DFT results

Compound & Space group & Functional & Result \\
\hline
WRuCoAl9 & R3 & PET-OMat-S (machine-learned potential) & shear modulus (Hill average) 46.11 GPa; Young's modulus (Hill average) 124.0 GPa; elastic constant C11 177.1 GPa; elastic constant C12 115.7 GPa; elastic constant C13 88.36 GPa; elastic constant C33 270.7 GPa \\
CsNa2Bi & Pmmn & DFT (r2SCAN) & formation energy -0.52 eV per atom \\